DFT results

r2SCAN+rVV10 gives BeIBr (Ima2) an I 5p orbital occupancy per atom of 5.1, a normalized first moment of the occupied I 5p projected density of states about the VBM of -1.34 eV, a Br 4p orbital occupancy per atom of 5.2 and a normalized first moment of the occupied Br 4p projected density of states about the VBM of -2.47 eV.
r2SCAN meta-GGA gives KCa2NpO6 (R3) an O 2p orbital occupancy per atom of 4.8 and a normalized first moment of the occupied O 2p projected density of states about the VBM of -1.66 eV.
r2SCAN meta-GGA predicts that triclinic Na₃Th(PO₄)(P₂O₇) (P1̄, no. 2) has a Th 6d orbital occupancy per atom of 1.4, a normalized first moment of the occupied Th 6d projected density of states about the VBM of -3.77 eV, a Th 5f orbital occupancy per atom of 0.6, a normalized first moment of the occupied Th 5f projected density of states about the VBM of -2.28 eV, a P 3p orbital occupancy per atom of 1.1 and a normalized first moment of the occupied P 3p projected density of states about the VBM of -4.73 eV.
r2SCAN meta-GGA predicts that hexagonal Mg₆PtGa₂ (P6̄2m, no. 189) has a Pt 5d orbital occupancy per atom of 9.5, a mean energy of the filled platinum 5d states measured from the Fermi level of -3.46 eV, a Ga 4s orbital occupancy per atom of 1.7, a mean energy of the filled gallium 4s states measured from the Fermi level of -6.10 eV, a Ga 4p orbital occupancy per atom of 3.3 and a mean energy of the filled gallium 4p states measured from the Fermi level of -2.49 eV.
r2SCAN meta-GGA predicts that La2RuC4 (Ibam) has a La 5d orbital occupancy per atom of 1.8, a mean energy of the filled lanthanum 5d states measured from the Fermi level of -3.25 eV, a La 4f orbital occupancy per atom of 0.2, a mean energy of the filled lanthanum 4f states measured from the Fermi level of -2.28 eV, a Ru 4d orbital occupancy per atom of 7.0 and a mean energy of the filled ruthenium 4d states measured from the Fermi level of -2.89 eV.
r2SCAN meta-GGA gives orthorhombic Cu₅Au₇Sn (Imm2, no. 44) a Sn 5p orbital occupancy per atom of 2.6 and a mean energy of the filled tin 5p states measured from the Fermi level of -4.01 eV.
r2SCAN meta-GGA gives orthorhombic Cm₂Ni₂Cu (Immm, no. 71) a Cm 6d orbital occupancy per atom of 2.5, an occupied Cm 6d band center relative to the Fermi level of -2.46 eV, a Cm 5f orbital occupancy per atom of 7.1, an occupied Cm 5f band center relative to the Fermi level of -3.43 eV, a Ni 3d orbital occupancy per atom of 8.8 and a mean energy of the filled nickel 3d states measured from the Fermi level of -1.88 eV.
r2SCAN meta-GGA gives hexagonal Sc₄GaSiN₂ (P6̄m2, no. 187) a Sc 3d orbital occupancy per atom of 1.7, a mean energy of the filled scandium 3d states measured from the Fermi level of -2.62 eV, a Ga 4s orbital occupancy per atom of 1.3, a mean energy of the filled gallium 4s states measured from the Fermi level of -5.66 eV, a Ga 4p orbital occupancy per atom of 2.3 and a mean energy of the filled gallium 4p states measured from the Fermi level of -1.90 eV.
r2SCAN meta-GGA predicts that Rb2SrPbF6 (Fm-3m) has a F 2p orbital occupancy per atom of 5.7 and a normalized first moment of the occupied F 2p projected density of states about the VBM of -2.79 eV.
r2SCAN+rVV10 predicts that monoclinic Cu₂Ga₂Te₃Se (C2, no. 5) has a Cu 3d orbital occupancy per atom of 9.8, a normalized first moment of the occupied Cu 3d projected density of states about the VBM of -2.31 eV, a Ga 4s orbital occupancy per atom of 1.2, a normalized first moment of the occupied Ga 4s projected density of states about the VBM of -7.56 eV, a Ga 4p orbital occupancy per atom of 1.8 and a Te 5s orbital occupancy per atom of 1.7.
r2SCAN meta-GGA predicts that monoclinic La₄Rh₂Au₅ (P2/m, no. 10) has an Au 5d orbital occupancy per atom of 9.6 and a mean energy of the filled gold 5d states measured from the Fermi level of -4.75 eV.
r2SCAN meta-GGA predicts that tetragonal MgPa₄O₁₀ (I4/m, no. 87) has a Pa 6d orbital occupancy per atom of 1.5, a mean energy of the filled protactinium 6d states measured from the Fermi level of -6.86 eV, a Pa 5f orbital occupancy per atom of 1.6, a mean energy of the filled protactinium 5f states measured from the Fermi level of -4.01 eV, an O 2p orbital occupancy per atom of 4.7 and a mean energy of the filled oxygen 2p states measured from the Fermi level of -5.75 eV.
r2SCAN meta-GGA predicts that rhombohedral Mn₃Sn₂ (R3̄m, no. 166) has a Mn 3d orbital occupancy per atom of 5.7, a mean energy of the filled manganese 3d states measured from the Fermi level of -2.96 eV, a Sn 5s orbital occupancy per atom of 1.6, a mean energy of the filled tin 5s states measured from the Fermi level of -7.73 eV, a Sn 5p orbital occupancy per atom of 3.1 and a mean energy of the filled tin 5p states measured from the Fermi level of -3.13 eV.
r2SCAN meta-GGA gives hexagonal Mg₂Rh₁₂As₇ (P6̄, no. 174) a Rh 4d orbital occupancy per atom of 8.3, a mean energy of the filled rhodium 4d states measured from the Fermi level of -2.88 eV, an As 4s orbital occupancy per atom of 1.6, a mean energy of the filled arsenic 4s states measured from the Fermi level of -12.70 eV, an As 4p orbital occupancy per atom of 3.5 and a mean energy of the filled arsenic 4p states measured from the Fermi level of -5.26 eV.
r2SCAN meta-GGA predicts that YRu2RhGa4 (R-3m) has an Y 4d orbital occupancy per atom of 2.0, a mean energy of the filled yttrium 4d states measured from the Fermi level of -2.22 eV, a Ru 4d orbital occupancy per atom of 7.5, a mean energy of the filled ruthenium 4d states measured from the Fermi level of -2.03 eV, a Rh 4d orbital occupancy per atom of 8.4 and a mean energy of the filled rhodium 4d states measured from the Fermi level of -2.94 eV.
r2SCAN meta-GGA predicts that rhombohedral cesium dodecachloro-closo-dodecaborate (R3̄, no. 148) has a Cs 5p orbital occupancy per atom of 6.0, a normalized first moment of the occupied Cs 5p projected density of states about the VBM of -6.87 eV, a B 2p orbital occupancy per atom of 2.3, a Cl 3p orbital occupancy per atom of 5.3 and a normalized first moment of the occupied Cl 3p projected density of states about the VBM of -2.47 eV.